DFT results

| crystal | symmetry | case | functional | remark | result |
|---|---|---|---|---|---|
| CdAg2 | Immm | (001) surface plane, 18.0 Å film | optB88-vdW | - | density of states within about 0.2 eV of the Fermi energy 0.309 states/eV per atom |
| TiNi | P21/m | (010) surface plane, 8.0 Å film | DFT (PBEsol) | - | density of states within about 0.2 eV of the Fermi energy 1.098 states/eV per atom |
| MnNb | - | (010) film, about 11 Å thick ({110} on the underlying cubic axes) | vdW-DF-cx | - | density of states within about 0.2 eV of the Fermi energy 1.113 states/eV per atom; degree of spin polarisation around E_F 15.04 %; maximum site-projected spin moment 1.577 Bohr magnetons |
| TiN | - | (001) surface plane, 8.4 Å film | DFT (PBE) | - | density of states within about 0.2 eV of the Fermi energy 0.556 states/eV per atom |
| NiIn4 | Ccce | (110) surface, 8.2 Å film | DFT (PBEsol) | doubtful | density of states within about 0.2 eV of the Fermi energy 0.526 states/eV per atom |
| MoWC | I-4m2 | - | DFT (r2SCAN) | - | density of states within about 0.2 eV of the Fermi energy 0.391 states/eV per atom |
| Mn2B | I4/mcm | (101) surface plane, 4.8 Å film | DFT (PBE) | doubtful | density of states within about 0.2 eV of the Fermi energy 1.335 states/eV per atom |
| NiPtCoRu | P4mm | (110) surface plane, 7.4 Å film | DFT (r2SCAN) | - | density of states within about 0.2 eV of the Fermi energy 1.137 states/eV per atom; degree of spin polarisation around E_F -4.73 %; maximum site-projected spin moment 2.071 Bohr magnetons |
| FeB-type HfSi | - | (100) surface plane, 13.8 Å film | r2SCAN+rVV10 | - | density of states within about 0.2 eV of the Fermi energy 0.426 states/eV per atom |
| BiMg | P-6m2 | (11-20) surface plane, 9.1 Å film | DFT (PBEsol) | - | density of states within about 0.2 eV of the Fermi energy 0.344 states/eV per atom |
| Ru2NbTi | P4/mmm | (110) surface plane, 4.3 Å film | DFT (PBE) | - | density of states within about 0.2 eV of the Fermi energy 0.816 states/eV per atom |
| VSe2 | P-3m1 | sheet, 1 layer | DFT (PBE) | - | density of states within about 0.2 eV of the Fermi energy 0.584 states/eV per atom; degree of spin polarisation around E_F -15.97 %; maximum site-projected spin moment 0.485 Bohr magnetons |
| LiC12 | P6/mmm | sheet, 1 layer | PBE+D4 | - | density of states within about 0.2 eV of the Fermi energy 0.161 states/eV per atom |
| Cd2NF | R-3m | (11-20) surface plane, 5.2 Å film | DFT (PBEsol) | - | density of states within about 0.2 eV of the Fermi energy 0.482 states/eV per atom |
| ZrSnS2Se2 | Cm | sheet, 1 layer | DFT-LDA | - | density of states within about 0.2 eV of the Fermi energy 0.165 states/eV per atom |
| ZnLi | Pm-3m | (110) surface plane, 4.3 Å film | PBE+D3(BJ) | - | density of states within about 0.2 eV of the Fermi energy 0.565 states/eV per atom |
| SnCuAg2 | Pmn21 | (100) surface plane, 4.6 Å film | DFT (PBEsol) | - | density of states within about 0.2 eV of the Fermi energy 0.489 states/eV per atom |
| NiPtGeSi | Pmc21 | - | DFT (PBE) | - | density of states within about 0.2 eV of the Fermi energy 0.259 states/eV per atom |
| NiCoSi4 | R-3m | - | revPBE | - | density of states within about 0.2 eV of the Fermi energy 0.171 states/eV per atom |
| SnHfSe2Te2 | Pm | sheet, 1 layer | DFT-LDA | - | density of states within about 0.2 eV of the Fermi energy 0.254 states/eV per atom |
| C49 HfSi2 | Cmcm | - | DFT (PBE) | - | density of states within about 0.2 eV of the Fermi energy 0.250 states/eV per atom |
| In3AgNi | P3m1 | (11-20) surface plane, 7.0 Å film | r2SCAN+rVV10 | doubtful | density of states within about 0.2 eV of the Fermi energy 0.445 states/eV per atom |
| Nb2PdS6 | C2/m | - | vdW-DF-cx | - | density of states within about 0.2 eV of the Fermi energy 0.158 states/eV per atom |
| hcp Ni | P63/mmc | (0001) surface, 16.3 Å film | DFT (PBE) | - | density of states within about 0.2 eV of the Fermi energy 2.086 states/eV per atom; degree of spin polarisation around E_F -83.57 %; maximum site-projected spin moment 0.669 Bohr magnetons |
| 2H-TaS2 | - | sheet, 2 layers | optB88-vdW | - | density of states within about 0.2 eV of the Fermi energy 0.762 states/eV per atom |
| Ga2Au | - | (111) film, about 14 Å thick | DFT (PBEsol) | doubtful | density of states within about 0.2 eV of the Fermi energy 0.346 states/eV per atom |
| GdS | Fm-3m | - | DFT (PBEsol) | not the ground state | density of states within about 0.2 eV of the Fermi energy 0.771 states/eV per atom; mean Fermi speed 4.610 10⁵ m/s; degree of spin polarisation around E_F -51.13 %; maximum site-projected spin moment 6.771 Bohr magnetons |
| NbPS | Immm | - | DFT (r2SCAN) | - | density of states within about 0.2 eV of the Fermi energy 0.536 states/eV per atom |
| PtNiAl2 | Pmn21 | (100) surface, 6.2 Å film | DFT-LDA | - | density of states within about 0.2 eV of the Fermi energy 0.396 states/eV per atom |
| RuNiAl6 | P-6m2 | (11-20) surface, 10.4 Å film | DFT-LDA | - | density of states within about 0.2 eV of the Fermi energy 0.312 states/eV per atom |
| Mo2WNb2 | Fmm2 | (010) surface plane, 9.1 Å film | DFT (PBE) | - | density of states within about 0.2 eV of the Fermi energy 0.898 states/eV per atom |
| ordered W0.5Mo0.5 | Cmmm | (010) surface plane, 11.1 Å film | DFT (PBEsol) | - | density of states within about 0.2 eV of the Fermi energy 0.785 states/eV per atom |